Calculated properties

GLLB-SC predicts that CdZn5S6 (P3m1) (at 1.5 GPa) has a mh* (harmonic average over directions) of 0.656 mₑ.

DFT (PBE) gives ordered W₀.₂₅Mo₀.₇₅Te₂ (P6̄m2) (remark: doubtful) a mh* (harmonic average over directions) of 1.451 mₑ.

DFT (PBEsol) predicts that In2GaAl3N6 (Cm) (+1.5% biaxial strain in the (001) plane, other dimensions held) has a mh* (harmonic average over directions) of 1.429 mₑ, a strain energy Es of 6.487 meV per atom and a mean biaxial stress (tension positive) of 5.741 GPa.

DFT (PBE) predicts that Al₃BiO₆ (Pm) has a mh* (harmonic average over directions) of 1.016 mₑ.

r2SCAN meta-GGA gives Al₂CdO₄ (Fd3̄m) (on the lattice of ZnAl2O4) (remark: doubtful) a mh* (harmonic average over directions) of 0.791 mₑ.

DFT-LDA predicts that Cs6S2ICl (P-6m2) has a mh* (harmonic average over directions) of 3.193 mₑ.

DFT-LDA predicts that AlLuN₃Sc (Imm2) (remark: doubtful: the gap is so narrow that the bands may be inverted) has a mh* (harmonic average over directions) of 0.376 mₑ.

DFT (PBEsol) gives LiLaHfTiO6 (F-43m) (at 10 GPa) (remark: doubtful) a mh* (harmonic average over directions) of 1.374 mₑ.